{"compound": "amorphous oxide with a metal composition of In:Ga:Zn = 1:4:1", "system": "O atom (neighbours Ga at 1.84 Å (which has 4 O), Ga at 1.90 Å (5 O), Ga at 1.91 Å (3 O); 2.96 Å from the defect) at an O vacancy (charge 0; the missing O was bonded to 1 In and 2 Ga; nearest metals Ga at 1.3 Å, Ga at 1.7 Å, In at 2.5 Å, Ga at 3.1 Å and Ga at 3.4 Å)", "method": "r²SCAN ΔSCF", "remark": "not checked against measurements; a learned potential made the glass", "O 1s BE shift vs. mean O BE of the defect-free film [eV]": 0.28}
{"compound": "ferroelectric orthorhombic HfO2", "system": "interstitial ruthenium (Ru_i)", "method": "HSE06 hybrid DFT", "remark": "a lower state may be missing; a charge may not be stable; this method missed its lab check on levels", "emission linewidth at 300 K for hole capture by the +1 charge state [eV]": 0.82}
{"compound": "aqueous cleavage of the Si-H bond of Si(SiH3)3-H (a cluster model of silicon) by HO2⁻ (keeping its O-O bond)", "system": "1 M etchant, 3 more waters treated explicitly, associative channel", "method": "PBE0-D3(BJ)/SMD//B3LYP-D4", "remark": "this method missed its lab check; the change with temperature is unreliable", "decadic logarithm of the Eyring–Polanyi rate per bond in s⁻¹ at 80 °C with etchant at 1 mol dm⁻³": 0.4}
{"compound": "methylated amorphous SiO2 with 2.8 Si-CH3/nm² and 1.4 OH/nm² (model of SiOCH)", "system": "tricarbonyl(2,3-dimethylbutadiene)ruthenium adsorbed, in-plane cell area 1.45 nm²", "method": "transition-state theory on ωB97M-V//r²SCAN+rVV10", "remark": "not checked against measurements; one patch of a glass that a learned potential made; the slab may have a lower form", "base-10 logarithm of the rate constant for desorption of the intact molecule in s⁻¹ at 150 °C": 11.3, "base-10 logarithm of the rate constant for desorption of the intact molecule in s⁻¹ at 250 °C": 12.7}
{"compound": "Ge in place of one W atom 5.1 Å below the Si-terminated tetragonal WSi2(112) surface", "method": "rev-vdW-DF2", "remark": "this method missed its lab check on pure metals", "substitution energy of Ge for W relative to bulk Ge and bulk W [eV]": 3.91}
{"compound": "the gas-phase dissociation SiCl2I → SiClI + Cl", "method": "ωB97M-V//ωB97X-D3(BJ)", "remark": "not checked against measurements", "bond dissociation energy at 0 K [eV]": 2.80}
{"compound": "strontium–thallium neutral-atom pair in isolation", "system": "energies in the center-of-mass system, classical scattering by the repulsive branch of the lowest state identified", "method": "scalar-relativistic CCSD(T)", "remark": "not checked against measurements", "σ_m at 100 eV [Å²]": 5.67, "σ_m at 300 eV [Å²]": 3.55, "σ_m at 1000 eV [Å²]": 2.02, "σ_m at 3000 eV [Å²]": 1.11}
{"compound": "amorphous oxide with a metal composition of In:Ga:Zn = 3:1:1", "system": "O atom (neighbours Zn at 1.94 Å (which has 4 O), In at 2.01 Å (5 O), In at 2.10 Å (6 O), Zn at 2.19 Å (4 O); 2.2 Å from the defect) at an O vacancy (charge +2; the missing O was bonded to 2 In, 1 Ga and 1 Zn; nearest metals Zn at 2.1 Å, In at 2.4 Å, Ga at 2.5 Å, In at 2.7 Å and Zn at 3.3 Å)", "method": "r²SCAN ΔSCF", "remark": "not checked against measurements; a learned potential made the glass; includes a lasting rearrangement of the glass; without the cell's charged background, about 0.2 eV higher per unit of positive charge", "O 1s BE shift vs. mean O BE of the defect-free film [eV]": 0.32}
{"compound": "t-Hf0.5Zr0.5O2:Gd (P42/nmc) with 6.25% Gd on the cation sublattice and 1.56% charge-compensating V_O on the O sublattice", "system": "+3% biaxial strain relative to the polar phase's (001) plane, lowest-energy orientation for this phase, one Hf15Zr15Gd2O63 SQS cell", "method": "DFT (PBEsol)", "remark": "not checked against measurements; the tetragonal cell is distorted, and is tetragonal only on average", "ε_∞ (mean)": 5.16}
{"compound": "Si(SH)2(g) dissociating to Si(SH)(g) and SH(g)", "method": "B2GP-PLYP-D3(BJ)//ωB97X-D3(BJ)", "remark": "not checked against measurements", "bond dissociation energy at 0 K [eV]": 3.51}
{"compound": "the gas-phase reaction CF → C + F", "method": "PBE0-D3(BJ)", "length of the C-F bond to the dissociating ligand before dissociation [Å]": 1.269, "total WMBO to the leaving ligand": 1.35, "k_rel (relaxed force constant) of the bond undergoing dissociation [N/m]": 769, "Σq_Bader over the atoms of the leaving ligand, reactant state [e]": -0.68, "ΔE_elec for dissociation into unrelaxed fragments [kJ/mol]": 562}
{"compound": "the reaction NH3* + F* → NH2* + HF* on Ru(0001) precovered with 5.9 N per nm²", "system": "1.02 nm² cell", "method": "harmonic transition-state theory on r²SCAN+rVV10//rev-vdW-DF2", "remark": "the same calculation in rev-vdW-DF2 missed its lab check on clean surfaces' barriers", "log10 of the forward rate constant in site⁻¹ s⁻¹ at 200 °C and unit coverages": -0.4, "log10 of the forward rate constant in site⁻¹ s⁻¹ at 300 °C and unit coverages": 1.9, "log10 of the forward rate constant in site⁻¹ s⁻¹ at 400 °C and unit coverages": 3.5, "common logarithm of the rate constant of the back reaction in s⁻¹ per site, at 300 °C and unit coverages": 7.8}